We ran DFT-r2SCAN on orthorhombic Ca₂Pt₃Au₃Al₄ in Cmmm and found that its ΔH_f is -0.83 eV per atom.
We ran DFT-PBEsol on trigonal Al₃B₃As₄Sb₂ in P3m1 and found that its ΔH_f is 0.14 eV per atom.
When TcAgF6 in R-3 is calculated with DFT-PBEsol (remark: doubtful), the ΔH_f is -1.75 eV per atom.
When monoclinic AgHg₂GaSeS₃ in Cm is calculated with PET-OMAD-S (machine-learned potential), the ΔH_f is -0.34 eV per atom.